Computed values

* H2(ads) → 2 H(ads) on the Ru(0001) surface with a preadsorbed Me-amd coverage of 3.1 nm⁻², 1.59 nm² cell, Me-amd: N,N'-dimethylacetamidinate: harmonic transition-state theory on RPBE//rev-vdW-DF2 (remark: no saddle was found on the path) log10 of the backward rate constant in s⁻¹ (300 °C, per site at unit coverages) 6.3, log10 of the reaction probability per collision from the gas (300 °C, if the layer doesn't block it) -2.3